* anatase-type SnO2 in I41/amd: RPA@r2SCAN heat of formation -1.8 eV per atom [measured: SnO2 (cassiterite, P42/mnm): formation enthalpy = -2.0063 eV/atom (298 K)]
* Au2GaBSe4 in Ama2: r2SCAN (remark: doubtful: it includes the strain energy of another functional's geometry) heat of formation -0.1 eV per atom
* InGa4P2Sb3 in Imm2: PBEsol heat of formation -0.2 eV per atom
* In$_{5}$SnBi$_{2}$AsTe in P1, no. 1: r2SCAN heat of formation -0.2 eV per atom
* TiPdSi in P4/nmm, no. 129: TPSS (remark: doubtful: it includes the strain energy of another functional's geometry) heat of formation -0.5 eV per atom
* MnCrB$_{8}$ in P2/m, no. 10: SCAN (remark: doubtful: it includes the strain energy of another functional's geometry) heat of formation -0.3 eV per atom
* MgSc2SiSe6 in R-3: SevenNet-l3i5 (machine-learned potential) heat of formation -1.1 eV per atom
* selenium disulfide (SeS$_{2}$) in Pa-3, no. 205: r2SCAN+D3(BJ) heat of formation 0.5 eV per atom
* HfSn2S6, sheet: r2SCAN heat of formation -0.9 eV per atom
* Ca$_{3}$BeGe$_{6}$ in Pm, no. 6: HSE06 heat of formation -0.2 eV per atom
* LaPtGe2Si in I4mm: AM05 heat of formation -0.8 eV per atom
* Cu$_{2}$Co$_{8}$In$_{5}$Ga in I4/mmm, no. 139: mBEEF (remark: doubtful: it includes the strain energy of another functional's geometry) heat of formation 0.1 eV per atom